| compound | space group | functional | result |
|---|---|---|---|
| hexagonal MgTe | P6<sub>3</sub>/m, #176 | r2SCAN+rVV10 | Mg-projected mean phonon frequency 224 1/cm; Te-projected mean phonon frequency 88 1/cm |
| triclinic Ag<sub>3</sub>SbF<sub>12</sub> | P-1, #2 | r2SCAN meta-GGA | mean phonon frequency 258 1/cm; first-moment Debye temperature 494 K; widest phononic band gap 38 1/cm; zero-point energy 47.9 meV per atom; specific heat at constant volume at 298 K 0.504 J g⁻¹ K⁻¹ |
| orthorhombic BaCa<sub>2</sub>RhO<sub>5</sub> | Immm, #71 | r2SCAN meta-GGA | Ba-projected mean phonon frequency 97 1/cm; Ca-projected mean phonon frequency 226 1/cm; Rh-projected mean phonon frequency 264 1/cm; O-projected mean phonon frequency 374 1/cm |
| MgZrRhAl | F-43m | r2SCAN meta-GGA | Mg-projected mean phonon frequency 279 1/cm; Zr-projected mean phonon frequency 183 1/cm; Rh-projected mean phonon frequency 134 1/cm; Al-projected mean phonon frequency 261 1/cm |
| monoclinic Ca<sub>2</sub>MnGeO<sub>6</sub> | P2<sub>1</sub>/c, #14 | r2SCAN+U | Ca-projected mean phonon frequency 226 1/cm; Mn-projected mean phonon frequency 335 1/cm; Ge-projected mean phonon frequency 268 1/cm; O-projected mean phonon frequency 434 1/cm |
| monoclinic YSb<sub>3</sub>O<sub>9</sub> | P2<sub>1</sub>/m, #11 | r2SCAN meta-GGA | Y-projected mean phonon frequency 186 1/cm; Sb-projected mean phonon frequency 242 1/cm; O-projected mean phonon frequency 466 1/cm |
| monoclinic Ni<sub>2</sub>VO<sub>3</sub>(PO<sub>4</sub>) | Cm, #8 | r2SCAN+U | Ni-projected mean phonon frequency 193 1/cm; V-projected mean phonon frequency 410 1/cm; P-projected mean phonon frequency 635 1/cm; O-projected mean phonon frequency 488 1/cm |
| rhombohedral MgCoFe<sub>4</sub>O<sub>8</sub> | R3m, #160 | r2SCAN+U | Mg-projected mean phonon frequency 346 1/cm; Co-projected mean phonon frequency 215 1/cm; Fe-projected mean phonon frequency 253 1/cm; O-projected mean phonon frequency 443 1/cm |
| La4O4Se2S | Amm2 | r2SCAN meta-GGA | La-projected mean phonon frequency 136 1/cm; O-projected mean phonon frequency 360 1/cm; Se-projected mean phonon frequency 131 1/cm; S-projected mean phonon frequency 166 1/cm |
| orthorhombic ZnGeN<sub>2</sub> | - | r2SCAN meta-GGA | Zn-projected mean phonon frequency 188 1/cm; Ge-projected mean phonon frequency 283 1/cm; N-projected mean phonon frequency 595 1/cm |
| tetragonal Ag<sub>2</sub>ZnSnS<sub>4</sub> | I-4, #82 | r2SCAN meta-GGA | Ag-projected mean phonon frequency 67 1/cm; Zn-projected mean phonon frequency 142 1/cm; Sn-projected mean phonon frequency 143 1/cm; S-projected mean phonon frequency 250 1/cm |
| hexagonal ZnTe | P6<sub>3</sub>mc, #186 | r2SCAN+rVV10 | Zn-projected mean phonon frequency 140 1/cm; Te-projected mean phonon frequency 117 1/cm |
| hexagonal WSe<sub>2</sub> | P-6m2, #187 | r2SCAN+rVV10 | W-projected mean phonon frequency 166 1/cm; Se-projected mean phonon frequency 201 1/cm |
| triclinic Mg<sub>2</sub>SnVO<sub>6</sub> | P1, #1 | r2SCAN+U | Mg-projected mean phonon frequency 332 1/cm; Sn-projected mean phonon frequency 208 1/cm; V-projected mean phonon frequency 318 1/cm; O-projected mean phonon frequency 452 1/cm |
| triclinic In<sub>2</sub>CrF<sub>6</sub> | P-1, #2 | r2SCAN+U | In-projected mean phonon frequency 140 1/cm; Cr-projected mean phonon frequency 230 1/cm; F-projected mean phonon frequency 270 1/cm |
| B2 SrS | - | r2SCAN meta-GGA | Sr-projected mean phonon frequency 100 1/cm; S-projected mean phonon frequency 179 1/cm |
| monoclinic Na<sub>5</sub>OsO<sub>6</sub> | C2/m, #12 | r2SCAN meta-GGA | Na-projected mean phonon frequency 216 1/cm; Os-projected mean phonon frequency 194 1/cm; O-projected mean phonon frequency 423 1/cm |
| tetragonal MgHg<sub>3</sub>Se<sub>4</sub> | I-42m, #121 | r2SCAN+rVV10 | Mg-projected mean phonon frequency 245 1/cm; Hg-projected mean phonon frequency 57 1/cm; Se-projected mean phonon frequency 143 1/cm |
| cubic Ba<sub>4</sub>Cu<sub>3</sub>SnO<sub>9</sub> | Pm-3n, #223 | r2SCAN meta-GGA | Ba-projected mean phonon frequency 113 1/cm; Cu-projected mean phonon frequency 211 1/cm; Sn-projected mean phonon frequency 212 1/cm; O-projected mean phonon frequency 348 1/cm |
| trigonal Mg<sub>2</sub>GeI<sub>6</sub> | P-31m, #162 | r2SCAN+rVV10 | Mg-projected mean phonon frequency 188 1/cm; Ge-projected mean phonon frequency 109 1/cm; I-projected mean phonon frequency 78 1/cm |
| monoclinic CrF<sub>4</sub> | C2/c, #15 | r2SCAN+U+rVV10 | Cr-projected mean phonon frequency 370 1/cm; F-projected mean phonon frequency 339 1/cm |
| AgCd2GaS4 | Pmn21 | r2SCAN meta-GGA | Ag-projected mean phonon frequency 67 1/cm; Cd-projected mean phonon frequency 98 1/cm; Ga-projected mean phonon frequency 182 1/cm; S-projected mean phonon frequency 255 1/cm |
| tetragonal Ca<sub>4</sub>P<sub>2</sub>Te | I-42d, #122 | r2SCAN+rVV10 | Ca-projected mean phonon frequency 170 1/cm; P-projected mean phonon frequency 208 1/cm; Te-projected mean phonon frequency 103 1/cm |
| rhombohedral MgSnO<sub>3</sub> | R3c, #161 | r2SCAN meta-GGA | Mg-projected mean phonon frequency 334 1/cm; Sn-projected mean phonon frequency 213 1/cm; O-projected mean phonon frequency 460 1/cm |